initially bare WO3(001) (monoclinic phase) + 5.5 HF/nm² adsorbed, 1.08 nm^2 surface supercell | r²SCAN+rVV10 (remark: from a provisional projection) | mean F-W ICOHP for added F bonded to 1 W -5.17 eV | avg. F-W bond order from ICOBI, added F on 1 W 0.56